Calculated properties

interstitial H2 molecule in InGaZnO4 (amorphous, 3 K/ps cooling), averaged over sites bordering voids; HISS + transition-state theory with r2SCAN prefactors (remark: a learned potential made the glass; not checked against measurements); log10 of the lowest-barrier hop's rate per second (charge 0, from H2 to one H on metal and a hydroxyl, at 100 °C) 3.8; log10 of the lowest-barrier hop's rate per second (charge 0, from H2 to one H on metal and a hydroxyl, at 250 °C) 6.2; log10 of the lowest-barrier hop's rate per second (charge 0, from H2 to one H on metal and a hydroxyl, at 400 °C) 7.5
an O vacancy holding two H in amorphous Ga-Zn oxide (Ga:Zn = 1:5), mean over sites; DD-PBE0 + transition-state theory with r2SCAN prefactors (remark: a learned potential made the glass; not checked against measurements); log10 of the lowest-barrier hop's rate per second (charge 0, H moves among the metals, at 100 °C) 4.0; log10 of the lowest-barrier hop's rate per second (charge 0, H moves among the metals, at 250 °C) 6.7; log10 of the lowest-barrier hop's rate per second (charge 0, H moves among the metals, at 400 °C) 8.1
O vacancy holding two H in amorphous In-Ga-Zn oxide (In:Ga:Zn = 1:4:1), mean value over the sites; DD-PBE0 + transition-state theory with r2SCAN prefactors (remark: a learned potential made the glass; not checked against measurements); log10 of the lowest-barrier hop's rate per second (charge 0, from two H on metals to H2, at 100 °C) -6.7; log10 of the lowest-barrier hop's rate per second (charge 0, from two H on metals to H2, at 250 °C) -1.0; log10 of the lowest-barrier hop's rate per second (charge 0, from two H on metals to H2, at 400 °C) 2.3
V_O in amorphous In-Ga-Zn-O (In:Ga:Zn = 2:1:2 at. ratio), mean value over the sites; HSE06 + transition-state theory with r2SCAN prefactors (remark: a learned potential made the glass; not checked against measurements); log10 of the lowest-barrier hop's rate per second (charge +2, the vacancy moves, at 100 °C) 4.7; log10 of the lowest-barrier hop's rate per second (charge +2, the vacancy moves, at 250 °C) 7.1; log10 of the lowest-barrier hop's rate per second (charge +2, the vacancy moves, at 400 °C) 8.5